An O atom (bonded to 3 Ga; 3.92 Å from the defect) at interstitial H (charge +1; as a hydroxyl; nearest metals Ga at 2.4 Å, Ga at 2.5 Å, In at 2.7 Å, Ga at 2.8 Å and Ga at 3.0 Å) in a-In-Ga-O (cation ratio In:Ga = 1:5) was studied in LAK on r2SCAN geometries (remark: such values missed their lab check; a learned potential made the glass), where its ¹⁷O quadrupole coupling C_Q (eQV_zz/h) equals 5.67 MHz. one Na atom on free-standing monolayer 1H-MoSe2 with one Mo vacancy was studied in HSE06+rVV10 on r2SCAN+rVV10 geometries (remark: not checked against measurements; leaving the opening costs more), where its penetration barrier through the sheet from the landing site equals 0.69 eV and its energy barrier for passing through the monolayer from its lowest-energy site equals 0.97 eV.